* orthorhombic NiSBr (Pmmn): vdW-DF minimum optical phonon frequency ω_min at the Γ point (imaginary modes negative) 62.27 cm^-1
* rhombohedral GaYO3 (R-3c): DFT (PBE) minimum optical phonon frequency ω_min at the Γ point (imaginary modes negative) -125.6 cm^-1
* orthorhombic Ga3PAsBi (Imm2): MACE-MPA-0 (machine-learned potential) minimum optical phonon frequency ω_min at the Γ point (imaginary modes negative) 50.35 cm^-1
* hexagonal WSiC2 (P63mc): MACE-MPA-0 (machine-learned potential) minimum optical phonon frequency ω_min at the Γ point (imaginary modes negative) 65.50 cm^-1
* cubic NaLiSiH6 (F-43m): DFT (PBE) (remark: doubtful) minimum optical phonon frequency ω_min at the Γ point (imaginary modes negative) -67.07 cm^-1
* monoclinic Pt3NiGeSi3 (Pm): PET-OMat-S (machine-learned potential) minimum optical phonon frequency ω_min at the Γ point (imaginary modes negative) 44.04 cm^-1
* L10 FePt: SevenNet-0 (machine-learned potential) minimum optical phonon frequency ω_min at the Γ point (imaginary modes negative) 98.20 cm^-1
* orthorhombic Sc2AlN3 (Imm2): PET-OMat-S (machine-learned potential) minimum optical phonon frequency ω_min at the Γ point (imaginary modes negative) 178.1 cm^-1
* hexagonal MoN (P63/mmc), (0001) biaxial strain, ε = -0.8%: PET-OMAD-S (machine-learned potential) minimum optical phonon frequency ω_min at the Γ point (imaginary modes negative) 120.0 cm^-1
* hexagonal SiGe3 (P-6m2), uniaxial strain ε = -1% along [1-100]: GFN1-xTB (tight binding) minimum optical phonon frequency ω_min at the Γ point (imaginary modes negative) 43.75 cm^-1
* Ba2GaTaO6 (P4/mmm): MACE-MPA-0 (machine-learned potential) minimum optical phonon frequency ω_min at the Γ point (imaginary modes negative) 27.90 cm^-1
* hexagonal GeSi3 (P-6m2), under biaxial strain of +1.5% in the (11-20) plane, other dimensions fixed: PET-OMAD-S (machine-learned potential) minimum optical phonon frequency ω_min at the Γ point (imaginary modes negative) 64.10 cm^-1
* Ta2NbN3 (P-6m2): PET-OMat-S (machine-learned potential) minimum optical phonon frequency ω_min at the Γ point (imaginary modes negative) 67.98 cm^-1
* GaN, uniaxial strain ε = +2% along [1-100]: GFN1-xTB (tight binding) minimum optical phonon frequency ω_min at the Γ point (imaginary modes negative) 96.66 cm^-1
* orthorhombic LaAu (Cmcm), (001) biaxial strain, ε = +1%: vdW-DF2 (remark: doubtful: the pseudopotential, basis or grid may have caused an error) minimum optical phonon frequency ω_min at the Γ point (imaginary modes negative) 55.99 cm^-1
* hexagonal TaGe (P63/mmc): DFT (r2SCAN) minimum optical phonon frequency ω_min at the Γ point (imaginary modes negative) 102.5 cm^-1
* monoclinic Bi2Sb4Se2Te7 (Cm): PET-MAD-S 1.6+D3(BJ) (machine-learned potential) minimum optical phonon frequency ω_min at the Γ point (imaginary modes negative) 36.81 cm^-1
* trigonal AuCu2 (P-3m1): PET-OMAD-S (machine-learned potential) minimum optical phonon frequency ω_min at the Γ point (imaginary modes negative) 74.89 cm^-1
* antiperovskite Co3GaN: DFT (PBEsol) minimum optical phonon frequency ω_min at the Γ point (imaginary modes negative) 139.1 cm^-1
* hexagonal PbTe (P63/mmc), (0001) biaxial strain, ε = -1.5%: GFN1-xTB (tight binding) minimum optical phonon frequency ω_min at the Γ point (imaginary modes negative) 54.24 cm^-1
* AuCuAl2O4 (P-6m2): SevenNet-l3i5 (machine-learned potential) minimum optical phonon frequency ω_min at the Γ point (imaginary modes negative) 67.96 cm^-1
* hexagonal SnGe3 (P63mc), (0001) biaxial strain, ε = -0.5%: DFT (PBEsol) minimum optical phonon frequency ω_min at the Γ point (imaginary modes negative) 37.42 cm^-1
* tetragonal Ti2CoCu (P4mm): PET-OMat-S (machine-learned potential) minimum optical phonon frequency ω_min at the Γ point (imaginary modes negative) 166.6 cm^-1
* rhombohedral Ge5Si9 (R3m): Tersoff (force field) minimum optical phonon frequency ω_min at the Γ point (imaginary modes negative) 50.44 cm^-1